In2AlGa5N2As6 (Cm, no. 8) | PBE+D2 (remark: doubtful: it includes the strain energy of another functional's geometry) | excess enthalpy over a mechanical mixture of Pmm2 InGa3NAs3 and Pmm2 InAl3NAs3 -7.139 meV per atom